## PdNa2S2 (Cmc21, No. 36), at 300 K
r2SCAN results
a-axis phonon thermal conductivity κ_ph: 5.4 W/(m·K)
LTC along the b-axis: 1.2 W/(m·K)
c-axis phonon thermal conductivity k_ph: 1.1 W/(m·K)

## BaSnSi3O9 (P-6c2), at 600 K
r2SCAN results
lattice contribution to the thermal conductivity: 1.9 W/(m·K)
isotopically pure κ_ph: 1.9 W/(m·K)
κ_lat (grain size 100 nm): 1.6 W/(m·K)
phonon thermal diffusivity: 0.74 mm²/s
isochoric volumetric heat capacity: 2.58 MJ/(m³ K)
heat-capacity-weighted anharmonic linewidth (% of frequency): 3.7

## 10H-ZnS, at 300 K
r2SCAN results
lattice contribution to the thermal conductivity: 28 W/(m·K)
isotopically pure κ_ph: 31 W/(m·K)
κ_lat (grain size 100 nm): 8.9 W/(m·K)
phonon thermal diffusivity: 15 mm²/s
isochoric volumetric heat capacity: 1.91 MJ/(m³ K)
heat-capacity-weighted anharmonic linewidth (% of frequency): 1.8
lab value: ZnS (phase not stated): thermal conductivity 0.26 W/(cm K) (300 K)

## MnSrGe (P4/nmm, No. 129), at 300 K
r2SCAN+rVV10 results
a-axis phonon thermal conductivity κ_ph: 7.6 W/(m·K)
LTC along the b-axis: 7.6 W/(m·K)
c-axis phonon thermal conductivity k_ph: 4.2 W/(m·K)

## BiAuO2 (P21/m), at 300 K
r2SCAN+rVV10 results
lattice contribution to the thermal conductivity: 5.0 W/(m·K)
isotopically pure κ_ph: 5.0 W/(m·K)
κ_lat (grain size 100 nm): 3.3 W/(m·K)
phonon thermal diffusivity: 2.4 mm²/s
isochoric volumetric heat capacity: 2.07 MJ/(m³ K)
heat-capacity-weighted anharmonic linewidth (% of frequency): 2.8

## V2O3F (Amm2, No. 38), at 300 K
r2SCAN+U results
a-axis phonon thermal conductivity κ_ph: 25 W/(m·K)
LTC along the b-axis: 17 W/(m·K)
c-axis phonon thermal conductivity k_ph: 8.8 W/(m·K)

## Mg2Na2P3O9N (P213, No. 198), at 300 K
r2SCAN results
lattice contribution to the thermal conductivity: 2.2 W/(m·K)
isotopically pure κ_ph: 2.2 W/(m·K)
κ_lat (grain size 100 nm): 1.7 W/(m·K)
phonon thermal diffusivity: 0.95 mm²/s
isochoric volumetric heat capacity: 2.36 MJ/(m³ K)
heat-capacity-weighted anharmonic linewidth (% of frequency): 2.7

## Ba2SrB2O6 (R-3m, No. 166), at 300 K
r2SCAN results
lattice contribution to the thermal conductivity: 1.5 W/(m·K)
isotopically pure κ_ph: 1.5 W/(m·K)
κ_lat (grain size 100 nm): 1.3 W/(m·K)
phonon thermal diffusivity: 0.78 mm²/s
isochoric volumetric heat capacity: 1.97 MJ/(m³ K)
heat-capacity-weighted anharmonic linewidth (% of frequency): 5.0

## In3AgAs2S2 (P-4m2, No. 115), at 300 K
r2SCAN+rVV10 results
lattice contribution to the thermal conductivity: 1.7 W/(m·K)
isotopically pure κ_ph: 1.7 W/(m·K)
κ_lat (grain size 100 nm): 1.4 W/(m·K)
phonon thermal diffusivity: 1.2 mm²/s
isochoric volumetric heat capacity: 1.49 MJ/(m³ K)
heat-capacity-weighted anharmonic linewidth (% of frequency): 2.7

## SbBO3 (P21/c, No. 14), at 300 K
r2SCAN+rVV10 results
a-axis phonon thermal conductivity κ_ph: 2.4 W/(m·K)
LTC along the b-axis: 1.7 W/(m·K)
c-axis phonon thermal conductivity k_ph: 2.0 W/(m·K)

## La2MnZrS6 (P21/c), at 600 K
r2SCAN results
lattice contribution to the thermal conductivity: 0.94 W/(m·K)
isotopically pure κ_ph: 0.94 W/(m·K)
κ_lat (grain size 100 nm): 0.85 W/(m·K)
phonon thermal diffusivity: 0.52 mm²/s
isochoric volumetric heat capacity: 1.79 MJ/(m³ K)
heat-capacity-weighted anharmonic linewidth (% of frequency): 7.5

## TaO2 (I41/a, No. 88), at 300 K
r2SCAN results
a-axis phonon thermal conductivity κ_ph: 7.5 W/(m·K)
LTC along the b-axis: 7.5 W/(m·K)
c-axis phonon thermal conductivity k_ph: 12 W/(m·K)

## C40 WSi2, at 600 K
r2SCAN results
lattice contribution to the thermal conductivity: 6.9 W/(m·K)
isotopically pure κ_ph: 7.0 W/(m·K)
κ_lat (grain size 100 nm): 5.0 W/(m·K)
phonon thermal diffusivity: 2.3 mm²/s
isochoric volumetric heat capacity: 2.98 MJ/(m³ K)
heat-capacity-weighted anharmonic linewidth (% of frequency): 1.6

## TaEuNaKO5 (P4/nmm, No. 129), at 300 K
r2SCAN results
a-axis phonon thermal conductivity κ_ph: 3.6 W/(m·K)
LTC along the b-axis: 3.6 W/(m·K)
c-axis phonon thermal conductivity k_ph: 2.3 W/(m·K)

## ZnSr2As2 (Cmc21, No. 36), at 300 K
r2SCAN+rVV10 results
lattice contribution to the thermal conductivity: 1.5 W/(m·K)
isotopically pure κ_ph: 1.5 W/(m·K)
κ_lat (grain size 100 nm): 1.2 W/(m·K)
phonon thermal diffusivity: 1.0 mm²/s
isochoric volumetric heat capacity: 1.49 MJ/(m³ K)
heat-capacity-weighted anharmonic linewidth (% of frequency): 3.0

## Ca2ScOsO6 (P21/c), at 600 K
r2SCAN results
a-axis phonon thermal conductivity κ_ph: 3.3 W/(m·K)
LTC along the b-axis: 3.3 W/(m·K)
c-axis phonon thermal conductivity k_ph: 3.5 W/(m·K)